Simulation summary

| Crystal | Space group | Functional | Computed band gap [eV] |
|---|---|---|---|
| SrYAgCl6 | #163 | HSE06 | 5.33 |